Calculations on NbAg2 (P6/mmm) (+2.25% shear deformation between [0001] and [1-100]) with GGA-PBEsol yield a density of states within about 0.2 eV of the Fermi level of 0.315 states/eV per atom, a mean Fermi velocity of 5.037 10⁵ m/s, an energy relative to the unstrained cell of 1.081 meV/atom and a shear stress of 0.927 GPa.
With PET-OMat-S (machine-learned potential), we obtain for RuSn8 (P-62m) (remark: without LO-TO splitting) a highest zone-center phonon of 165 cm-1.
Calculations on TiSn3S4Te4 (C2) ((100)-plane biaxial strain: +1.5%, cell clamped out of plane) with r²SCAN yield a mean distance to the nearest neighbour of 2.639 Å, a shortest distance from S to its first shell of neighbours of 2.416 Å and a longest distance from S to its first shell of neighbours of 2.689 Å.
Calculations on CrNiCo4Al2 (R-3m) with DFT-LDA (remark: doubtful: it includes the strain energy of another functional's geometry) yield a formation energy of -0.2 eV/atom.
With PET-OMat-S (machine-learned potential), we obtain for CoNiCu3Al5 (Cm) a bulk modulus of 127 GPa.
With TM, we obtain for Pd5PbP (P4/mmm) (remark: doubtful: it includes the strain energy of another functional's geometry) a formation energy of -0.4 eV/atom.
Calculations on Y2Fe2CGe2 (C2/m) with r2SCAN+rVV10 yield a density of states within about 0.2 eV of the Fermi level of 0.491 states/eV per atom.
Calculations on chalcopyrite silver gallium sulfide (I-42d) (uniaxially strained by +1% along [100]) with HSE yield a calculated smallest direct gap of 2.273 eV, an energy relative to the unstrained cell of 0.255 meV/atom and a uniaxial stress, positive in tension of 0.432 GPa. Experimentally, unstrained AgGaS2 (chalcopyrite, I-42d) has a band gap of 2.76 eV.